Simulation summary

| formula | symmetry | system | theory | remark | result |
|---|---|---|---|---|---|
| 2H-WS2 | P63/mmc | Cr on W's site, with the pure elements as reservoirs | rev-vdW-DF2 with HSE06 band edges | not checked against measurements | midgap formation energy 0.47 eV; most stable charge state with the Fermi level at midgap 0.00 e |
| In-site-doped In2O3 (Ia-3) with [Zr]/([Zr] + [In]) = 3.12% (9.5×10²⁰ cm⁻³) | - | periodic neutral impurity centers of point group 2, first coordination shell of 6 O, pristine r2SCAN lattice vectors, non-SOC calculation | HSE06 on r²SCAN geometries | not checked against measurements; another form is close in energy, and other methods may prefer it | electron Fermi energy referenced to the conduction band edge 1.183 eV |
| aqueous cleavage of the B-O bond of B(OH)2-OSi(OH)3 (a cluster model of borosilicate glass) by HF2⁻ with NH4⁺ | - | 3 extra explicit H2O, [preassociated etchant] = 1 M, associative mechanism | ωB97M-V/SMD//B3LYP-D4 | this method missed its lab check; the change with temperature is unreliable | activation free energy at 80 °C (largest rise from the reactants or any earlier minimum) 51.8 kJ/mol; log10 of the per-bond transition state theory rate in s⁻¹ at 80 °C with 1 M preformed etchant complex 5.2 |
| Al-doped HfO2/SiO2 on Si(001) | - | Si atom (bonded to 4 O at 1.60 to 1.68 Å; 1.4 Å into the amorphous SiO2 from the SiO2/HfO2 interface nearest the channel's lower face) in a stack | HSE06 ΔSCF | atoms' shifts narrowly missed their lab check; one small model of the interface; the frozen core made Si's shifts 12% too large in test molecules; includes this model's interface dipole | ΔEB(Si 2p) referenced to the average line position inside the silicon 4.49 eV |
| Ruddlesden-Popper phase Sr4Hf3O10 | - | stress-free, space group P21/c, the ideal Ruddlesden-Popper cell's axes a ≤ b, single domain at 0 K and fixed strain | r²SCAN+rVV10 with PBEsol's Born charges and ε∞ | the Ruddlesden-Popper cell can't hold tilts that may lower it | smallest eigenvalue of the static dielectric tensor 18.9; second-largest principal static dielectric constant 23.8; largest principal static dielectric constant 32.1 |
| clean (101) surface of anatase TiO2 | - | ligand transfer O* + SF4 → O-SF3* + F*, which hands F to a top Ti atom (originally bonded to 5 O), surface unit cell of 1.55 nm² | r²SCAN+rVV10 | a ligand has nearly transferred in the adsorbed state | ZPE correction to the adsorption energy before reaction 0.01 eV |
| otherwise hydrogen-covered (0001) face of 4H-SiC with bilayer steps | - | reaction CH3* → CH2* + H* (decomposition of an adsorbed fragment; the group's H moves to a surface C atom that is two bonds from its site) at two neighbouring atoms of a step's edge (C-CH3 and bare C), surface cell area 2.62 nm² | ωB97M-V//r²SCAN+rVV10 | not checked against measurements | reaction energy (ΔE_rxn) -0.31 eV |
| wurtzite Al0.67Sc0.33N co-doped with Ca (8.33% of cation sites) and Si (8.33% of cation sites) | - | cell and ions relaxed to zero stress, single Al24Sc16Si4Ca4N48 SQS cell | r²SCAN+rVV10 | this method missed its lab check | in-plane optical dielectric constant (perpendicular to c) 5.09; high-frequency relative permittivity ε∞ along c 5.29 |
| bare W(110) | - | reaction [C5H7O2]* + Hf(MeCp)2Me(OMe) → Me* + [C5H7O2]Hf(MeCp)2(OMe)* (Hf(MeCp)2Me(OMe) = methoxo(methyl)bis(methylcyclopentadienyl)hafnium) at a full inhibitor layer of acetylacetone (enol) (bound by Hacac → C5H7O2* + ½ H2; 2.7 per nm²), 1.48 nm² cell, gas at 10 Pa | transition-state theory on optB88-vdW//r²SCAN+rVV10 | not checked against measurements; an unconfirmed saddle; with estimated vibrations | log₁₀ of the net reaction rate per surface site (s⁻¹) at 150 °C, side reactions ignored -26.2; log₁₀ of the net reaction rate per surface site (s⁻¹) at 250 °C, side reactions ignored -22.2; log₁₀ of the net reaction rate per surface site (s⁻¹) at 350 °C, side reactions ignored -19.5 |
| gas-phase reaction GaF3(NHMe2) → GaF3 + HNMe2 | - | - | a collision-limit estimate on PBE0-D3(BJ) | not checked against measurements | log10(k∞,max/s⁻¹) at 200 °C -0.9; log10(k∞,max/s⁻¹) at 300 °C 2.4; log10(k∞,max/s⁻¹) at 400 °C 4.7 |
| amorphous organosilicate dielectric (SiCOH) averaging 0.33 methyl groups per silicon atom (simulated as Si30C10O55H30) | - | reaction Si-CH3 + HF → Si-F + CH4 of one molecule with one Si-CH3 bond, scission of a representative 1.83 Å bond, with 3 O and 1 C around the attacked silicon and 3 H and 1 Si around the leaving carbon, whose other bonds lie 110°, 110° and 112° from it | r²SCAN+rVV10 | this method missed its lab check on reaction energies; the glass is a bond-switching model | reaction energy (relative to the gas-phase molecule and pristine glass, by-product in the gas phase, negative if exothermic) -1.52 eV |
| the gas-phase dissociative ionization e⁻ + GeI4 → GeI3⁺ + I + 2 e⁻ | - | - | ωB97M-V//ωB97X-D3(BJ) | not checked against measurements | 0 K thermochemical limit for the reaction 9.85 eV |
| Rh2P | Fm-3m | - | r²SCAN + Boltzmann transport | this method missed its lab check | phonon contribution to the electrical resistivity at 295 K 3.87 uOhm cm; phonon contribution to the electrical resistivity at 373 K 5.05 uOhm cm; phonon contribution to the electrical resistivity at 673 K 9.46 uOhm cm |
| H3O⁺-mediated Si–O bond hydrolysis in Si(OH)2F–OSiH3 (SiO2 cluster model) in aqueous solution | - | 1 further explicit water, etchant at 1 mol/L, associative path | ωB97M-V/SMD//B3LYP-D4 | this method missed its lab check; a structure keeps a stray imaginary mode; with so few waters the separated reactants lie too high, so the etchant seems too reactive | activation free energy at 25 °C (largest rise from the reactants or any earlier minimum) 81.3 kJ/mol; log10 of the Eyring rate constant per bond (s⁻¹) at 25 °C and 1 M etchant -1.4; common logarithm of the per-bond second-order rate constant k2 in L mol⁻¹ s⁻¹ (Eyring theory, 25 °C, infinite dilution) -1.4 |
| HfO2 + 18.8 at.% Y (cation basis), orthorhombic Pbca, antipolar, with 4.69% of O sites empty to balance the dopant charge | - | cell and ions relaxed to zero stress, single Hf26Y6O61 SQS cell | PBEsol | not checked against measurements; the polar phase is strongly distorted; a more distorted form of the stress-free antipolar phase is lower | relative energy with respect to the ferroelectric Pca2_1 phase 4.0 meV per formula unit |
| the gas-phase reaction SnMe3(OAc) → SnMe3 + OAc | - | - | PBE0-D3(BJ) | - | d_min(Sn-O) to the leaving ligand in the reactant 2.068 Å; longest tin-oxygen distance to the departing ligand in the reactant 2.781 Å; summed Wiberg-Mayer bond order to the departing ligand 0.61; relaxed force constant of the breaking bond 177 N/m; q_Bader(leaving ligand) in the reactant -0.73 e; electronic dissociation energy to unrelaxed fragments 422 kJ/mol |